Computed values

DFT (r2SCAN) gives In$_{3}$BP$_{2}$As$_{2}$ (space group Cmm2) a formation energy of -0.1 eV/atom. hybrid DFT (HSE06) predicts that Hf$_{2}$Pd$_{3}$Ag (space group P4mm) has a density of states within about 0.2 eV of the Fermi level of 0.258 states/eV per atom. GW (G0W0 from r2SCAN) gives Ti4PtS10 (space group C2/m) (on the lattice of Sn4PtS10) a calculated band gap of 1.3 eV. AM05 predicts that BeHg$_{3}$S$_{4}$ (space group P-43m) (-1.2% equibiaxial strain in (001)) has a calculated band gap of 0.4 eV. DFT-PBEsol gives NpBr$_{4}$ (space group I4$_{1}$/amd) (+2.25% equibiaxial strain in (100)) a volume of 31 Å³/atom. PET-OMAD-S (machine-learned potential) predicts that In$_{5}$AlP$_{4}$Sb$_{2}$ (space group Cm) (uniaxially strained by +1% along [010]) has a volume of 27 Å³/atom. PET-OMat-S (machine-learned potential) predicts that Ti$_{5}$Cd$_{2}$ (space group C2/m) has a shear modulus (Hill average) of 43.32 GPa, a Young's modulus (Hill average) of 112.7 GPa, a Poisson's ratio (Hill average) of 0.301, a longitudinal speed of sound in a polycrystal of 5.006 km/s, a transverse speed of sound in a polycrystal of 2.671 km/s and an elastic Debye temperature of 338.1 K. DD-PBE0 gives Cs$_{2}$PdHgBr$_{6}$ (space group I4/mmm) (uniaxially strained by -2% along [100]) a calculated band gap of 2.5 eV. DFT (r2SCAN) predicts that MgHg$_{3}$S$_{2}$Se$_{2}$ (space group Fmm2) has a hole mass (harmonic mean over directions) of 0.181 m_e. evGW0@PBEsol predicts that MgZn$_{5}$S$_{4}$Se$_{2}$ (space group P3m1) (at a pressure of 2 GPa) has a calculated smallest direct gap of 3.000 eV. DFT (r2SCAN) predicts that LaNbO4 (space group I41/amd) (on the lattice of LuNbO4) has a mean distance to the nearest neighbour of 1.882 Å and a mean distance from the La site to its 8 nearest neighbours of 2.388 Å. vdW-DF-cx predicts that CrAl$_{4}$ (space group I4/m) (magnetic moments reversed on every other (001) plane) has a magnetic moment of 0.0 μB/atom. SevenNet-l3i5 (machine-learned potential) gives Co$_{4}$NiSi$_{5}$ (space group P4/m) a volume of 11 Å³/atom. SevenNet-0 (machine-learned potential) gives BeHg$_{3}$Te$_{4}$ (space group I-42m) a bulk modulus of 35 GPa. TM gives Ru$_{2}$RhNiAl$_{4}$ (space group P4mm) a calculated band gap of 0.0 eV. DFT-PBEsol gives CdPbHg$_{4}$Se$_{2}$Te$_{4}$ (space group C2) a formation energy of -0.2 eV/atom. As measured, Ni3Fe (Pm-3m) has a saturation moment per atom of 1.2 μB (Cu3Au type, 0 K, ordered state). PBEsol+SOC predicts that awaruite (Ni$_{3}$Fe) has a magnetic moment of 1.2 μB/atom. DFT-PBEsol predicts that PtZr$_{3}$S$_{6}$Se$_{2}$ (space group R-3m) (uniaxially strained by +0.8% along [0001]) (remark: doubtful: the gap is so narrow that the bands may be crossed or inverted) has a calculated smallest direct gap of 0.316 eV. r2SCANh predicts that Pb$_{4}$Zn$_{2}$S$_{3}$Te$_{3}$ (space group P3m1) (at a pressure of 3 GPa) has a calculated band gap of 1.1 eV. DFT (r2SCAN) gives Cu$_{2}$ZnGeSTe$_{3}$ (space group Cm) (+2.4% biaxial strain in (001), no Poisson relaxation) a calculated band gap of 0.0 eV. Experiment gives unstrained Pd2Si (P-62m) a band gap of 0 eV (a metal, no gap). HISS predicts that hexagonal Pd$_{2}$Si (+2% equibiaxial strain in (10-10)) has a calculated band gap of 0.0 eV. OFR2 gives CoCr$_{2}$Se$_{4}$ (space group C2/m) (+3% equibiaxial strain in (001)) a density of states within about 0.2 eV of the Fermi level of 0.369 states/eV per atom, a spin polarisation near the Fermi level of 73.55 % and a largest spin moment on one atom of 3.030 μB. SevenNet-0 (machine-learned potential) predicts that La$_{2}$Y$_{3}$LuO$_{9}$ (space group P3m1) (uniaxially strained by -2.4% along [0001]) has a volume of 14 Å³/atom. PET-OMat-S (machine-learned potential) predicts that Y$_{2}$MnCo$_{3}$ (space group R-3m) has a lowest optical phonon at the zone centre (negative if imaginary) of 97.41 cm⁻¹. LAK predicts that BaMoSe3 (space group P63/mmc) has a magnetic moment of 0.3 μB/atom. DFT-PBEsol gives Sr$_{2}$CaMgCl$_{8}$ (space group Cmmm) (+1% equibiaxial strain in (100)) a volume of 29 Å³/atom. MACE-MPA-0 (machine-learned potential) gives Mn$_{5}$Rh (space group Cmmm) a formation energy of -0.1 eV/atom. rev-vdW-DF2 gives SnPt$_{3}$Te$_{8}$ (space group P-3m1) (-1% equibiaxial strain in (0001)) a density of states within about 0.4 eV of the Fermi level of 0.418 states/eV per atom, an energy relative to the unstrained cell of 2.134 meV/atom and a mean in-plane stress, positive in tension of -1.283 GPa. rev-vdW-DF2 gives HfZrSnTe6 (space group R-3, No. 148) a formation energy of -0.6 eV/atom. SevenNet-l3i5 (machine-learned potential) predicts that CuAgGeS$_{3}$ (space group Cm) (-0.75% equibiaxial strain in (001)) has an energy relative to the unstrained cell of 0.495 meV/atom and a mean in-plane stress, positive in tension of -0.513 GPa. r2SCAN+D3(BJ)+SOC gives CI$_{3}$F (space group Pnma) (remark: doubtful) an electron effective mass of 1.96 m_e. DFT (r2SCAN) gives LiNi$_{5}$ (space group R32) (magnetic ordering: ferromagnetic) (remark: doubtful: it includes the strain energy of another functional's geometry) a formation energy of 0.1 eV/atom.